DFT results

formula & system & method & remark & result \\
\hline
an N dangling bond (backed by two Si) near the interface of Si3N4 on GaN(1-100) & 1.5 Å into the amorphous Si3N4 from interface 1 & HSE06 & one site in one model; this method missed its lab check & E(+1/0) − E$_{V}$, with E$_{V}$ of GaN 1.67 eV; distance below the GaN CBM of the Fermi level at which charge states +1 and 0 have equal formation energy 1.54 eV; Fermi level above the amorphous Si$_{3}$N$_{4}$ VBM at which charge states +1 and 0 have equal formation energy 0.96 eV; depth of the (+1/0) defect level below the conduction band edge of amorphous Si$_{3}$N$_{4}$ 3.48 eV; E(0/-1) − E$_{V}$, with E$_{V}$ of GaN 2.35 eV; distance below the GaN CBM of the Fermi level at which charge states 0 and -1 have equal formation energy 0.86 eV \\
V_O near the Al$_{2}$SiO$_{5}$/GaN(0001) interface & 1.1 Å into the amorphous Al2SiO5 from interface 2, the N face, (000-1), of GaN against Al2SiO5, at a site bonded to 2 Al + 1 Si & r2SCAN & one site in one model; a lower structure may be missing; the same calculation in HSE06 missed its lab check & E(+2/0) − E$_{V}$, with E$_{V}$ of GaN 1.85 eV \\
N vacancy with added H near the interface of SiO$_{2}$ on the polar faces of GaN & 5.9 Å into the GaN from interface 2, the N face, (000-1), of GaN against SiO2 & HSE06 & one site in one model; one charge is only metastable; the passivant doesn't stay bonded at the defect; an unsure charge correction; its depth differs with its charge; this method missed its lab check & E(+3/+2) − E$_{V}$, with E$_{V}$ of GaN -0.11 eV \\
an N vacancy with added H and F near the interface of Al2O3 on GaN(0001) & 1.5 Å into the GaN from interface 1, the Ga face, (0001), of GaN against Al2O3 & TASK & one site in one model; its depth differs with its charge; the same calculation in HSE06 missed its lab check & E(+3/+1) − E$_{V}$, with E$_{V}$ of GaN 1.45 eV \\
Ga vacancy near the interface between HfO$_{2}$ and GaN(0001) & 3.5 Å into the GaN from interface 1, the Ga face, (0001), of GaN against HfO2, at a site bonded to 4 N & TASK & one site in one model; a metastable level in HSE06; the defect moves or rebonds away from this site; includes a wider rearrangement of the stack; the same calculation in HSE06 missed its lab check & E(+2/+1) − E$_{V}$, with E$_{V}$ of GaN 1.70 eV; E(+2/-1) − E$_{V}$, with E$_{V}$ of GaN 1.08 eV \\
Ga vacancy near the pseudomorphic Al$_{0.5}$Ga$_{0.5}$N/GaN(0001) interface & 4.2 Å into the GaN from interface 2, the N face, (000-1), of GaN against Al0.5Ga0.5N, at a site bonded to 4 N & TASK & one site in one model; the same calculation in HSE06 missed its lab check & E(0/-1) − E$_{V}$, with E$_{V}$ of GaN 0.87 eV; E(-1/-2) − E$_{V}$, with E$_{V}$ of GaN 1.31 eV; E(-2/-3) − E$_{V}$, with E$_{V}$ of GaN 1.75 eV \\